Calculated properties

1. isolated F⁰–La⁰ atom pair, lowest electronic state found, relative to the separated-atom limit: scalar-relativistic ωB97M-V (remark: not checked against measurements; the basis may hold a barely bound electron too tightly) interaction potential at an internuclear distance of 0.35 Å 2543.3 eV
2. amorphous HfO2 with no terminating surface groups, reaction MoCl5 → MoCl4* + Cl*, at a gas pressure of 10 Pa, in a 1.19 nm² simulation cell: transition-state theory on rev-vdW-DF2//r2SCAN+rVV10 (remark: this method missed its lab check on sticking probabilities; an upper limit; no saddle was found; one patch of a glass that a learned potential made) log₁₀ of the net reaction rate per surface site (s⁻¹) at 150 °C, side reactions ignored 4.2, log₁₀ of the net reaction rate per surface site (s⁻¹) at 250 °C, side reactions ignored 4.1, log₁₀ of the net reaction rate per surface site (s⁻¹) at 350 °C, side reactions ignored 4.1, log₁₀ of the net reaction rate per surface site (s⁻¹) at 450 °C, side reactions ignored 4.1
3. isolated Cl⁰–Tl⁰ atom pair, lowest electronic state found, relative to the separated-atom limit: scalar-relativistic LDA (remark: not checked against measurements) interaction potential at an internuclear distance of 0.7 Å 653.6 eV, interaction potential at an internuclear distance of 0.8 Å 393.1 eV, interaction potential at an internuclear distance of 0.9 Å 242.2 eV
4. Re2Al (space group I4/mmm), Re vacancy defect (Vac(Re)): RPBE (remark: the same calculation in r2SCAN missed its lab check on diffusion in compounds; the path's top is no true saddle, so the barrier is a little low) migration barrier perpendicular to the c axis 1.92 eV, activation energy for diffusion in the basal plane (formation + migration), stoichiometric crystal at 300 °C 4.34 eV, E_m along c 3.51 eV, activation energy for diffusion along c (formation + migration), stoichiometric crystal at 300 °C 5.93 eV